PBEsol run on TiSi in Cmmm, -0.5% biaxial strain in the (010) plane finished: density of states within about 0.2 eV of the Fermi energy = 0.551 states/eV per atom, avg. Fermi velocity vF = 4.345 10⁵ m/s, total energy per atom referenced to zero strain = 0.737 meV per atom, avg. in-plane stress (+ = tension) = -1.102 GPa
SCAN run on TiAu4 in No. 87 (remark: doubtful) finished: density of states within about 0.2 eV of the Fermi energy = 0.400 states/eV per atom
PBEsol run on Ag2Cu3NiSn2 in No. 38, +2% (001) biaxial strain finished: density of states within about 0.2 eV of the Fermi energy = 0.409 states/eV per atom, avg. in-plane stress (+ = tension) = 2.613 GPa
r2SCAN run on Ni4CuAl5 in No. 83 (remark: doubtful: the average over energy may be far from the value at the Fermi level itself, and can even change the other way) finished: density of states within about 0.2 eV of the Fermi energy = 0.337 states/eV per atom
PBE run on Cu3Sn in No. 59, -1.6% (001) biaxial strain finished: density of states within about 0.2 eV of the Fermi energy = 0.276 states/eV per atom, total energy per atom referenced to zero strain = 3.162 meV per atom, avg. in-plane stress (+ = tension) = -2.271 GPa
r2SCAN run on V2O2Se in No. 109 finished: density of states within about 0.2 eV of the Fermi energy = 0.603 states/eV per atom, near-EF spin polarization = 67.66 %, highest spin magnetic moment among all atomic sites = 1.536 μB
PBEsol run on Ni2GaSb in Pmn21, +1.2% biaxial strain in the (001) plane finished: density of states within about 0.2 eV of the Fermi energy = 0.310 states/eV per atom, total energy per atom referenced to zero strain = 1.807 meV per atom, avg. in-plane stress (+ = tension) = 1.749 GPa
PBEsol run on Mn2CoNi in No. 123 finished: density of states within about 0.2 eV of the Fermi energy = 0.883 states/eV per atom, avg. Fermi velocity vF = 2.487 10⁵ m/s, near-EF spin polarization = 43.95 %, highest spin magnetic moment among all atomic sites = 3.181 μB
optB88-vdW run on MoReS2Se2 in No. 187, uniaxial [11-20] strain of +1.5%, laterally clamped finished: density of states within about 0.2 eV of the Fermi energy = 0.556 states/eV per atom, total energy per atom referenced to zero strain = 2.370 meV per atom, σ (uniaxial, tension positive) = 2.022 GPa
r2SCAN run on Hf2ZrWC4 in C2/m, -0.5% biaxial strain in the (100) plane finished: density of states within about 0.2 eV of the Fermi energy = 0.280 states/eV per atom, total energy per atom referenced to zero strain = 1.122 meV per atom, avg. in-plane stress (+ = tension) = -2.973 GPa
LDA run on RbCuAlN2 in P-4m2 finished: density of states within about 0.2 eV of the Fermi energy = 0.354 states/eV per atom, near-EF spin polarization = 32.97 %, highest spin magnetic moment among all atomic sites = 0.306 μB
revPBE run on Ni2WSn in No. 225 finished: density of states within about 0.2 eV of the Fermi energy = 1.089 states/eV per atom, avg. Fermi velocity vF = 2.789 10⁵ m/s